Computed values

Compound; Symmetry; Theory; Result
Y4SbPSe2; No. 10; r2SCAN+rVV10; bulk resistivity times mean free path along the axis where the product is largest 23.6 ×10⁻¹⁶ Ω m²
CoNi14Pd; Amm2; DFT (r2SCAN); "bulk resistivity times mean free path along the axis where the product is largest 9.15 ×10⁻¹⁶ Ω m²; spin polarization of the current 64 %"
Sr5Zn2Sn; No. 140; DFT (r2SCAN); "bulk resistivity times mean free path along the axis where the product is largest 98.6 ×10⁻¹⁶ Ω m²; spin polarization of the current 0.0 %"
V10Ge6B; No. 162; DFT (r2SCAN); "bulk resistivity times mean free path along the axis where the product is largest 21.5 ×10⁻¹⁶ Ω m²; spin polarization of the current 4 %"